First-principles data

Q: What does r2SCAN give for Sc$_4$AsSb$_2$Bi (No. 10) (remark: without LO-TO splitting)?
A: The highest optical phonon frequency at Γ is 264 1/cm.

Q: What does PET-OMat-S+D3(BJ) (machine-learned potential) give for HgBe$_7$S$_5$Se$_3$ (No. 156) (remark: without LO-TO splitting)?
A: The highest optical phonon frequency at Γ is 654 1/cm.

Q: What does PBEsol give for SrMg2Pt (R3m) (remark: without LO-TO splitting)?
A: The highest optical phonon frequency at Γ is 314 1/cm.

Task: estimate the SevenNet-0+D3(BJ) (machine-learned potential) result for In$_2$AlGaSbAs$_3$ (No. 8) (remark: without LO-TO splitting).
Answer: highest optical phonon frequency at Γ 302 1/cm

Q: What does PBEsol give for ZnCd$_4$S$_2$Te$_3$ (No. 160) (remark: without LO-TO splitting)?
A: The highest optical phonon frequency at Γ is 302 1/cm.

Task: estimate the PBEsol result for BaLaAgS$_3$ (No. 63) (+3% strain applied along the [001] axis) (remark: without LO-TO splitting).
Answer: highest optical phonon frequency at Γ 265 1/cm

Task: estimate the PET-MAD-S 1.6+D3(BJ) (machine-learned potential) result for RbRhTe$_2$ (No. 160) (remark: without LO-TO splitting).
Answer: highest optical phonon frequency at Γ 200 1/cm

Task: estimate the r2SCAN result for brookite TiO2 (Pbca) (+1.6% uniaxial strain along [001], other dimensions held) (remark: without LO-TO splitting).
Answer: highest optical phonon frequency at Γ 840 1/cm
When unstrained TiO2 (rutile, P42/mnm) is measured, the highest zone-centre phonon is 826 cm⁻¹ (B2g, highest Raman-active mode).

Q: What does PBEsol give for GaB$_2$NP$_2$ (No. 156) (remark: without LO-TO splitting)?
A: The highest optical phonon frequency at Γ is 920 1/cm.

Task: estimate the r2SCAN result for LiLu$_2$RuO$_6$ (No. 14) (remark: without LO-TO splitting).
Answer: highest optical phonon frequency at Γ 688 1/cm

Q: What does r2SCAN give for Hg$_2$Zn$_2$STe$_2$Se (No. 6) (remark: without LO-TO splitting)?
A: The highest optical phonon frequency at Γ is 273 1/cm.

Task: estimate the Stillinger-Weber (force field) result for Cd3HgTe4 (R3m) (+2.25% uniaxial strain along [1-100], other dimensions held) (remark: without LO-TO splitting).
Answer: highest optical phonon frequency at Γ 198 1/cm

Q: What does PBEsol give for BeCuF$_4$ (No. 14) (remark: without LO-TO splitting)?
A: The highest optical phonon frequency at Γ is 676 1/cm.

Q: What does PBEsol give for Au6Cu (P4/mmm) (remark: without LO-TO splitting)?
A: The highest optical phonon frequency at Γ is 165 1/cm.

Q: What does PET-OMat-S (machine-learned potential) give for Ag$_4$Cu (No. 139) (remark: without LO-TO splitting)?
A: The highest optical phonon frequency at Γ is 181 1/cm.

Q: What does PBEsol give for ZrTa$_5$Pt$_2$ (No. 115) (remark: without LO-TO splitting)?
A: The highest optical phonon frequency at Γ is 302 1/cm.